Calculated properties

Calculations on gaseous SeMeCl (name: chloro(methyl)selenium) with ωB97X-D3(BJ) yield a net Hirshfeld charge on the Se atom of 0.09 e, a Hirshfeld partial charge on the methyl (Me) ligand of 0.03 e and a net Hirshfeld charge on the Cl atom of -0.11 e.